DFT results

formula, case, theory, remark, Si 2p3/2 XPS binding energy referred to the vacuum level of the surface before adsorption and calibrated to a single measured peak [eV], ΔEB(Si 2p3/2) relative to the substrate line [eV]
amorphous SiO2 surface at a coverage of 4.1 Si-CH3 groups per nm², "surface Si atom (bonded to 3 O, and to O of the adsorbate; 2.0 Å below the adsorbate-free surface's top heavy atom) beside reacted 2,2,6,6-tetramethyl-3,5-heptanedione (enol) (turned into C12H23O2 (with CH3 from the slab, on Si)), θ = 0.34 nm⁻²", PBEsol ΔSCF on r²SCAN+rVV10 geometries, "its lab check passed, but had no case like this; one small patch, and a learned potential made the glass; other products may be lower", 107.74, -0.10